Formula; Case; Functional; Remark; Result
one In atom on free-standing monolayer 1H-WSe2 with two neighbouring empty Se columns; -; HSE06+rVV10 on r2SCAN+rVV10 geometries; "the same calculation in r2SCAN+rVV10 missed its lab check; the highest hop lies on one face, not in the crossing"; "transition-state energy for penetration relative to the free atom -1.76 eV; energy difference between the penetration transition state and an adatom on the pristine sheet, positive if the transition state is higher -0.89 eV"
Se + Zr system (two neutral atoms in free space); state: lowest found, energy reference: free atoms; scalar-relativistic CCSD(T); not checked against measurements; "pair interaction energy at an interatomic distance of 0.4 Å 4024.2 eV; pair interaction energy at an interatomic distance of 0.45 Å 2901.8 eV; pair interaction energy at an interatomic distance of 0.5 Å 2152.8 eV; pair interaction energy at an interatomic distance of 0.6 Å 1141.9 eV; pair interaction energy at an interatomic distance of 0.7 Å 652.4 eV; pair interaction energy at an interatomic distance of 0.8 Å 401.0 eV"
reaction HCl* → Cl* + H* on Co/Si-terminated CoSi(100) precovered with 8.5 Cl per nm²; cell cross-section 1.17 nm^2; RPBE//rev-vdW-DF2; "the surface itself rearranges; it binds differently on the clean surface"; difference in gas-referenced transition-state energy between the covered and clean surfaces (covered − clean) 1.39 eV
isolated Cu adatom on Ru(10-10); -; transition-state theory on RPBE with PBEsol's prefactor; "the same calculation in r2SCAN+rVV10 missed its lab check on barriers; the program warned about an electronic state; the slab's magnetism may be an artefact"; "site-to-site jump frequency per path along the second-easiest direction at 25 °C 31 s⁻¹; site-to-site jump frequency per path along the second-easiest direction at 100 °C 5000 s⁻¹; site-to-site jump frequency per path along the second-easiest direction at 250 °C 1.6e+06 s⁻¹; site-to-site jump frequency per path along the second-easiest direction at 400 °C 4.1e+07 s⁻¹"
N2O adsorbed on bare InP(110); coverage 0.68 per nm², reacted: split into N2 (unbound) and O (on P), 1 N-O bond opened; r2SCAN+rVV10; "this method missed its lab check; other products may be lower"; reactive adsorption energy E_ads vs. gas-phase adsorbate (more negative = stronger binding) -2.39 eV
clean W(110); ordered monolayer of the thiol C8H18S (R-SH → RS* + ½ H2, R = octyl); r2SCAN+rVV10 on rev-vdW-DF2 geometries; "not checked against measurements; a small difference, which magnifies errors"; "reaction energy per additional molecule as coverage goes from 3.54 to 4.04 nm⁻² (negative if favourable) -3.1 eV; reaction energy per additional molecule as coverage goes from 4.04 to 4.72 nm⁻² (negative if favourable) -3.0 eV"
HCOOH + Br → HCOO + HBr reaction with all species adsorbed on Mo(321); -; harmonic transition-state theory on rev-vdW-DF2; this method missed its lab check on barriers; "log10 of the site-normalized forward rate constant in s⁻¹ at unit coverages, 200 °C -0.9; log10 of the site-normalized forward rate constant in s⁻¹ at unit coverages, 300 °C 1.7; log10 of the site-normalized forward rate constant in s⁻¹ at unit coverages, 400 °C 3.5; base-10 logarithm of the per-site reverse rate constant in s⁻¹ at 300 °C and unit coverages 11.6"
otherwise bare GaAs(110); "reaction C2H5* → H* + C2H4(g) (β-hydride elimination; the group's β H atom goes to a surface As atom that is bonded to its site) at two bonded surface atoms (Ga-C2H5 and bare As), periodic surface cell, 1.35 nm²"; r2SCAN+rVV10; not checked against measurements; "ΔE‡ 1.48 eV; activation energy of the reverse reaction starting from the adsorbed products 0.47 eV; ΔE‡_overall, largest rise from any state to a subsequent one, desorption step included 1.53 eV"
W_Hf at the 180° domain wall on (010) in polar orthorhombic HfO2 (space group Pca2_1); tetragonal order parameter of equal sign on both sides, polar layers in registry, charge q = +2, defect at (0, 0, 0) referred to the nonpolar parent cell, 53 Å² of wall per defect, wall moves by O shifting within its tetrahedral cation cage; HSE06 on r2SCAN+rVV10 geometries; "not checked against measurements; uncorrected for its images' field, which can attract the wall"; "domain-wall step barrier through the defect, easier direction 0.447 eV; activation energy for the domain wall to step through the defect (harder direction) 0.785 eV; ΔE_barrier for the DW to pass the defect, overall, easier direction 0.966 eV; ΔE_barrier for the DW to pass the defect, overall, harder direction 0.967 eV"
amorphous SiO2 film surface with an areal OH density of 4.1/nm²; "reaction MoOF4 → MoOF3* + F* at a full inhibitor layer of acetic acid (bound by AcOH + OH* → C2H3O2* + H2O; 3.4 per nm²), 1.45 nm² slab cell, gas phase at 10 Pa"; transition-state theory on r2SCAN+rVV10; "not checked against measurements; one patch of a glass that a learned potential made; the slab has a lower form; with estimated vibrations"; "log10 of the prefactor of the reaction from the adsorbed state in s⁻¹ at 400 °C 13.2; log10 of the forward rate constant from the adsorbed state (s⁻¹) at 400 °C 0.9"
gas-phase reaction IrCp(CO)2 → Ir(CO)2 + Cp; -; a collision-limit estimate on ωB97M-V//PBE0-D3(BJ) with Lindemann falloff; "not checked against measurements; spin-orbit coupling is treated only roughly"; upper-limit log10 k (k in s⁻¹) at 300 °C with 100 Pa of N2 as bath gas -15.7
low-density a-InGaZnO4 (ρ = 5.24 g/cm³); "In atom (with a share of the trapped electrons; neighbours O at 2.13, 2.22 and 2.32 Å; nearest metal Zn at 2.65 Å; 1.7 Å from the defect) at an O vacancy (charge 0; the missing O was bonded to 1 In and 2 Zn; nearest metals In at 1.7 Å, Zn at 1.7 Å, Zn at 2.9 Å, Ga at 3.1 Å and Ga at 3.3 Å)"; HSE06 on r2SCAN geometries; "such values missed their lab check, which had only other elements; a learned potential made the glass; the sign means little, as η is near 1"; "C_Q (e²qQ/h) of ¹¹⁵In -460 MHz; EFG tensor asymmetry 0.93"
sapphire (aluminium oxide); defect pair of a C atom occupying an Al lattice site and a C atom occupying an O lattice site, charge -3, C1 symmetry, local vibrational mode: the only one, mainly a stretch of C-C; r2SCAN meta-GGA; -; "fraction of the mode's kinetic energy on one of the two C atoms of the defect 0.52; fraction of the mode's kinetic energy on the other of the two defect C atoms 0.48; vibration angle from the c-axis for one of the two defect C atoms 52 degrees"
gaseous TaCl3(NH2)⁺; singlet, cation of: amidotrichlorotantalum; ωB97X-D3(BJ); -; "ZPE 0.795 eV; lowest normal-mode frequency (harmonic) 51 cm-1; largest harmonic wavenumber 3596 cm-1"
the gas-phase dissociation Ni(CO)2(OH2)⁻ (in loosely held pieces) → Ni(CO)2⁻ + H2O; -; ωB97M-V//ωB97X-D3(BJ); "not checked against measurements; the double hybrid and the other functionals disagree"; D(0 K) 0.42 eV
β-silicon nitride; defect pair of a P atom occupying a Si lattice site and H in an interstitial position, charge -1, spin 1/2, about C1 symmetry, nucleus: Si with 4 N at 1.74 to 1.75 Å, 3.0 Å from the atom with the most spin; DD-PBE0 on HSE06 geometries; "this charge is never the stable one; the isotropic part lacks core polarization"; "isotropic part of the ²⁹Si hyperfine tensor -33.2 MHz; anisotropic ²⁹Si hyperfine constant b (A∥ = a + 2b) -1.69 MHz"
the gas-phase dissociation SiH2(OEt) → SiH(OEt) + H; -; PBE0-D3(BJ)//ωB97X-D3(BJ); not checked against measurements; bond strength (BDE, 0 K) 2.39 eV
amorphous In-Zn oxide (In:Zn = 5:1); In atom (bonded to 6 O at 2.13 to 2.31 Å), defect-free, quenched sample 1; LAK on r2SCAN geometries; "such values missed their lab check, which had only other elements; a learned potential made the glass"; C_Q (e²qQ/h) of ¹¹⁵In -23 MHz
gas-phase ion-pair formation e⁻ + Rh(C5Me5)(CO)2 → Rh(CO)2⁻ + C5Me5⁺ + e⁻; -; r2SCAN-D4//ωB97X-D3(BJ); not checked against measurements; thermodynamic threshold energy at 0 K 8.01 eV
SiBr2Cl adsorbate on Mo3Si(110), Si-terminated; -; optB88-vdW//rev-vdW-DF2; the same calculation in rev-vdW-DF2 missed its lab check; formation energy relative to HCl(g), SiH4(g), HBr(g) and H2(g) -4.05 eV
SiHI on the Si-terminated IrSi(011) surface (axes b < a < c); -; rev-vdW-DF2; -; "q_Bader(ads) 0.68 e; ΔWF on adsorption, 1.57 nm² per adsorbate -0.20 eV; highest harmonic wavenumber of the adsorbate 2114 cm-1"
amorphous In-Ga-Zn-O (In:Ga:Zn = 3:1:1); "In atom (bonded to 6 O; to 7 O without the defect; 2.66 Å from the defect) at an O vacancy (charge +2; the missing O was bonded to 2 In, 1 Ga and 1 Zn; nearest metals Zn at 2.1 Å, In at 2.4 Å, Ga at 2.5 Å, In at 2.7 Å and Zn at 3.3 Å)"; LAK on r2SCAN geometries; "such values missed their lab check, which had only other elements; a learned potential made the glass; includes a lasting rearrangement of the glass"; C_Q (e²qQ/h) of ¹¹⁵In -374 MHz
gaseous BMe(OEt); name: ethoxo(methyl)boron; binary-encounter-Bethe (BEB) theory on Hartree-Fock orbitals with an ωB97M-V threshold; not checked against measurements; "σ_ion (total, electron impact, 8 eV) 0.134 Å²; σ_ion (total, electron impact, 10 eV) 0.444 Å²; σ_ion (total, electron impact, 12 eV) 0.706 Å²; σ_ion (total, electron impact, 15 eV) 1.36 Å²; σ_ion (total, electron impact, 20 eV) 3.73 Å²; σ_ion (total, electron impact, 30 eV) 7.47 Å²"
amorphous In-Zn oxide (In:Zn = 1:1); "O atom (bonded to 2 In and 1 Zn; 3.60 Å from the defect) at an O vacancy (charge 0; the missing O was bonded to 3 In; nearest metals In at 1.8 Å, In at 1.9 Å, In at 2.7 Å, Zn at 3.0 Å and Zn at 3.3 Å)"; LAK on r2SCAN geometries; "such values missed their lab check; a learned potential made the glass"; ¹⁷O quadrupole coupling C_Q (eQV_zz/h) 4.08 MHz